Compound & Symmetry & Theory & net magnetic moment μ [μB per atom] \\
\hline
InCrWO6 & P-31c & r2SCAN+U & 0.00 \\
LiIn2NpBr6 & P21/c & r2SCAN+U & 0.40 \\
ZnIrRhV & F-43m, cubic & r2SCAN meta-GGA & 0.25 \\
FeMo2 & I4/mcm, tetragonal & r2SCAN meta-GGA & 0.00 \\
CdV2O10P2 & P21/c, monoclinic & r2SCAN+U & 0.13 \\
TcTlLiCl6 & P-31c, trigonal & r2SCAN+rVV10 & 0.00 \\
InY14La & Amm2, orthorhombic & r2SCAN meta-GGA & 0.06 \\
CsSrNpCl6 & P-31c & r2SCAN+U & 0.44 \\
OsCs2O4 & Cmcm, orthorhombic & r2SCAN+rVV10 & 0.00 \\
BaFeAs2O8 & C2/m, monoclinic & r2SCAN+U & 0.00 \\
PbPd2Gd2 & P4/mbm, tetragonal & r2SCAN meta-GGA & 0.00 \\
Al7Y12As & I4/mcm, tetragonal & r2SCAN meta-GGA & 0.05 \\
CsRbGd2S4 & P-6m2 & r2SCAN+rVV10 & 0.00 \\
Co3Y2Si5 & Ibam, orthorhombic & r2SCAN meta-GGA & 0.06 \\
PdCo5 & C2/m, monoclinic & r2SCAN meta-GGA & 1.64 \\
Ba2As & Cmc21 & r2SCAN+rVV10 & 0.00 \\
PaY3Cs4S8 & R-3m, rhombohedral & r2SCAN+rVV10 & 0.00 \\
MnTaSi2 & Immm, orthorhombic & r2SCAN meta-GGA & 0.00 \\
Ba4CuIr2O9 & P1 & r2SCAN meta-GGA & 0.00 \\
Mo2Cu3O9 & P-1, triclinic & r2SCAN meta-GGA & 0.00 \\
Mg2MnTaO6 & P21/m & r2SCAN+U & 0.00 \\
NiCeLi2O4 & I-4m2, tetragonal & r2SCAN+U & 0.00 \\
MnFeGa2 & P4/mmm & r2SCAN meta-GGA & 0.00 \\
V2AlSb3 & P-4m2 & r2SCAN meta-GGA & 0.00 \\